Calculated properties

a single Al adatom on Al(111) with Ni in a quarter of its top layer was studied in r2SCAN+rVV10 (remark: a lower site may have been missed; the clean slab's structure differs between functionals; the added element's arrangement is assumed), where its nearest-neighbour distance to Al at the saddle point for the most facile hop equals 2.61 Å, its vertical distance above the clean surface's outermost atom at the saddle of the minimum-barrier hop equals 2.11 Å and its abs(μ_spin) on the adatom (Hirshfeld, easiest-hop saddle) equals 0.00 μB.